Computed values

According to RPBE on r2SCAN geometries, one impact of a neutral 50 eV Ar atom on clean Si(100) surface with the p(2×2) buckled-dimer reconstruction (incident along the surface normal, on a trajectory passing 1.31 Å from the Si atom 0.7 Å below the top and 0.90 Å from the Si atom 1.4 Å below the top, substrate at 0 K, at the moment of maximum force on the projectile) (remark: not checked against measurements; one trajectory, not a mean) has a potential energy referenced to the undisturbed surface and a distant projectile of 20.37 eV.

According to PBEsol on r2SCAN geometries, one impact of a neutral 25 eV Ar atom on low-quartz SiO2(0001) with 9.7 geminal silanols per square nanometre, in which 6.3 OH per square nanometre have been exchanged for Cl (incident along the normal, aimed at a point 0.1 Å from the highest Si atom, on a line that passes 1.97 Å from Cl 2.7 Å above the top and 1.32 Å from H 1.7 Å above the top, slab at 0 K, at the moment of the greatest force on the projectile) (remark: not checked against measurements; one trajectory, not a mean) has a potential energy referenced to the undisturbed surface and a distant projectile of 10.80 eV.